Q: What does derived from AFQMC on cohesion (with the RPA's size correction) give for monoclinic Mg2TeO5 (#15)?
A: The electron correlation contribution to the cohesive energy is 2.01 eV/atom.

Q: What does derived from AFQMC on cohesion (with the RPA's size correction) give for monoclinic Li3SbO4 (#13)?
A: The electron correlation contribution to the cohesive energy is 1.84 eV/atom.

Q: What does derived from AFQMC on cohesion (with the RPA's size correction) give for Si2(CN2)N2 (Aea2)?
A: The electron correlation contribution to the cohesive energy is 2.22 eV/atom.

Q: What does derived from AFQMC on cohesion (with the RPA's size correction) give for BaZn2O3 (Immm)?
A: The electron correlation contribution to the cohesive energy is 1.76 eV/atom.

Task: estimate the derived from AFQMC on cohesion (with the RPA's size correction) result for rutile SnO2 (P42/mnm).
Answer: electron correlation contribution to the cohesive energy 2.20 eV/atom

Task: estimate the derived from AFQMC on cohesion (with the RPA's size correction) result for orthorhombic LiGe2N3 (#36).
Answer: electron correlation contribution to the cohesive energy 2.14 eV/atom

Task: estimate the derived from AFQMC on cohesion (with the RPA's size correction) result for rhombohedral CdHgSeS (#160).
Answer: electron correlation contribution to the cohesive energy 1.14 eV/atom

Q: What does derived from AFQMC on cohesion (with the RPA's size correction) give for tetragonal InCd2CuSe4 (#121)?
A: The electron correlation contribution to the cohesive energy is 1.33 eV/atom.

Q: What does derived from AFQMC on cohesion (with the RPA's size correction) give for AlSiTe3 (R-3)?
A: The electron correlation contribution to the cohesive energy is 1.73 eV/atom.

Q: What does derived from AFQMC on cohesion (with the RPA's size correction) give for tetragonal AgBaTeF (#129)?
A: The electron correlation contribution to the cohesive energy is 1.42 eV/atom.

Q: What does derived from AFQMC on cohesion (with the RPA's size correction) give for Ruddlesden-Popper Ba2SnO4 (I4/mmm)?
A: The electron correlation contribution to the cohesive energy is 2.11 eV/atom.

Q: What does derived from AFQMC on cohesion (with the RPA's size correction) give for BaSn3S4 (Pm)?
A: The electron correlation contribution to the cohesive energy is 1.84 eV/atom.

Q: What does derived from AFQMC on cohesion (with the RPA's size correction) give for Li2PbO3 (C2/c)?
A: The electron correlation contribution to the cohesive energy is 1.97 eV/atom.

Q: What does derived from AFQMC on cohesion (with the RPA's size correction) give for rhombohedral AlGaAsP (#160)?
A: The electron correlation contribution to the cohesive energy is 1.63 eV/atom.

Q: What does derived from AFQMC on cohesion (with the RPA's size correction) give for NaGe2N3 (Cmc21)?
A: The electron correlation contribution to the cohesive energy is 2.13 eV/atom.